DFT results

crystal; system; method; remark; result
CH₃CN adsorbed on the Ni/Si termination of NiSi(111); -; rev-vdW-DF2; -; "shortest bond from adsorbate C to surface Si 1.90 Å; shortest bond from adsorbate C to surface Ni 2.11 Å; shortest bond from adsorbate N to surface Si 1.77 Å; C-H bond length within the adsorbate 1.10 Å; C-C bond length within the adsorbate 1.51 Å; C-N bond length within the adsorbate 1.44 Å"
CH3CHCH adsorbed on Si-terminated tetragonal MoSi2(112); -; rev-vdW-DF2; -; "shortest bond from adsorbate C to surface Si 1.87 Å; C-H bond length within the adsorbate 1.10 Å; longest C-C bond length within the adsorbate 1.49 Å"
CH₃CCHC(CH₃)O on the Si-terminated (111) surface of CoSi₂; -; rev-vdW-DF2; -; "shortest bond from adsorbate C to surface Si 1.88 Å; shortest bond from adsorbate C to surface Co 2.14 Å; shortest bond from adsorbate O to surface Si 1.69 Å; longest C-C bond length within the adsorbate 1.53 Å; C-O bond length within the adsorbate 1.37 Å"
CH₃C(O)CHCCH₂ on the silicon-terminated PtSi(011) surface, Miller index referred to axes b < a < c; -; rev-vdW-DF2; -; "shortest bond from adsorbate C to surface Si 1.89 Å; shortest bond from adsorbate O to surface Si 1.78 Å; longest C-C bond length within the adsorbate 1.48 Å; C-O bond length within the adsorbate 1.32 Å"
CCCC on the silicon-terminated IrSi(011) surface, Miller index referred to axes b < a < c; -; rev-vdW-DF2; -; "shortest bond from adsorbate C to surface Si 1.83 Å; shortest bond from adsorbate C to surface Ir 2.37 Å; longest C-C bond length within the adsorbate 1.34 Å"
HCO on the Si-terminated (101̄2) surface of NbSi₂; -; rev-vdW-DF2; -; "shortest bond from adsorbate C to surface Si 1.91 Å; shortest bond from adsorbate C to surface Nb 2.34 Å; shortest bond from adsorbate O to surface Si 1.77 Å; shortest bond from adsorbate O to surface Nb 2.27 Å; C-H bond length within the adsorbate 1.10 Å; C-O bond length within the adsorbate 1.50 Å"
HCO adsorbed on Si/Ti-terminated C54-TiSi2(131) (axes a < b < c); -; rev-vdW-DF2; -; "shortest bond from adsorbate C to surface Si 1.91 Å; shortest bond from adsorbate C to surface Ti 2.16 Å; shortest bond from adsorbate H to surface Ti 2.07 Å; shortest bond from adsorbate O to surface Ti 1.91 Å; C-H bond length within the adsorbate 1.14 Å; C-O bond length within the adsorbate 1.35 Å"
C₂H₂ on the Si-terminated (111) surface of NiSi₂; -; rev-vdW-DF2; -; "shortest bond from adsorbate C to surface Si 1.88 Å; shortest bond from adsorbate C to surface Ni 2.15 Å; C-H bond length within the adsorbate 1.10 Å; C-C bond length within the adsorbate 1.41 Å"
cyclo-[CH₂CH₂CHCHCH] on Si-terminated Mo₅Si₃(110); -; rev-vdW-DF2; -; "shortest bond from adsorbate C to surface Si 1.91 Å; shortest bond from adsorbate C to surface Mo 2.31 Å; longest C-C bond length within the adsorbate 1.55 Å"
CHOH adsorbed on Si-terminated MnP-type RhSi(011) (axes b < a < c); -; rev-vdW-DF2; -; "shortest bond from adsorbate C to surface Si 1.86 Å; shortest bond from adsorbate C to surface Rh 2.33 Å; C-H bond length within the adsorbate 1.10 Å; C-O bond length within the adsorbate 1.35 Å; O-H bond length within the adsorbate 0.99 Å"
CH₃CH₂CH₂C* on Si-terminated HfSi(210) (cell axes b < c < a); -; rev-vdW-DF2; -; "shortest bond from adsorbate C to surface Si 1.88 Å; shortest bond from adsorbate C to surface Hf 2.14 Å; shortest bond from adsorbate H to surface Hf 2.31 Å; longest C-C bond length within the adsorbate 1.53 Å; C-H bond length within the adsorbate 1.15 Å"
CCHCHCHC adsorbed at the Ru/Si-terminated (110) face of CsCl-type RuSi; -; rev-vdW-DF2; -; "shortest bond from adsorbate C to surface Si 1.84 Å; shortest bond from adsorbate C to surface Ru 2.08 Å; longest C-C bond length within the adsorbate 1.47 Å; longest C-H bond length within the adsorbate 1.10 Å"
C2H2 adsorbed on Si-terminated Mo3Si(110); -; rev-vdW-DF2; -; "shortest bond from adsorbate C to surface Si 1.87 Å; shortest bond from adsorbate C to surface Mo 2.14 Å; C-H bond length within the adsorbate 1.10 Å; C-C bond length within the adsorbate 1.43 Å"
CHNH2 adsorbed on Si-terminated TiSi(210) (axes b < c < a); -; rev-vdW-DF2; -; "shortest bond from adsorbate C to surface Si 1.88 Å; shortest bond from adsorbate C to surface Ti 2.25 Å; shortest bond from adsorbate N to surface Ti 2.16 Å; C-H bond length within the adsorbate 1.12 Å; C-N bond length within the adsorbate 1.45 Å; N-H bond length within the adsorbate 1.02 Å"
CH₂NC adsorbate on a Sc/Si-terminated ScSi(010) slab (bulk axes c < a < b); -; rev-vdW-DF2; -; "shortest bond from adsorbate C to surface Si 1.88 Å; shortest bond from adsorbate C to surface Sc 2.39 Å; shortest bond from adsorbate N to surface Sc 2.23 Å; longest C-N bond length within the adsorbate 1.41 Å; longest C-H bond length within the adsorbate 1.10 Å"
CH2CHC adsorbed on Si-terminated ZrSi2(021) (axes c < a < b); -; rev-vdW-DF2; -; "shortest bond from adsorbate C to surface Si 1.87 Å; shortest bond from adsorbate C to surface Zr 2.34 Å; longest C-C bond length within the adsorbate 1.50 Å; C-H bond length within the adsorbate 1.10 Å"
CHNH2 adsorbed on Si-terminated TaSi2(10-12); -; rev-vdW-DF2; the surface itself rearranges; "shortest bond from adsorbate C to surface Si 1.90 Å; shortest bond from adsorbate C to surface Ta 2.46 Å; shortest bond from adsorbate N to surface Ta 2.21 Å; C-H bond length within the adsorbate 1.10 Å; C-N bond length within the adsorbate 1.46 Å; longest N-H bond length within the adsorbate 1.03 Å"
adsorbed C₂H₅ on Si-terminated tetragonal WSi₂(112); -; rev-vdW-DF2; -; "shortest bond from adsorbate C to surface Si 1.91 Å; C-H bond length within the adsorbate 1.10 Å; C-C bond length within the adsorbate 1.53 Å"
CH₂ adsorbed on Ni-terminated δ-Ni₂Si(100) (axes b < a < c); -; rev-vdW-DF2; -; "shortest bond from adsorbate C to surface Si 1.85 Å; shortest bond from adsorbate C to surface Ni 1.97 Å; C-H bond length within the adsorbate 1.10 Å"
trifluoroacetylacetone (enol) adsorbed on bare Si(100), with buckled dimers (p(2×2)); coverage 0.85 per nm², intact; r2SCAN+rVV10; -; "shortest bond from adsorbate C to surface Si 1.94 Å; shortest bond from adsorbate O to surface Si 1.69 Å; largest change in C-C bond length on adsorption 0.136 Å; largest change in C-O bond length on adsorption 0.133 Å; largest change in O-H bond length on adsorption -0.066 Å"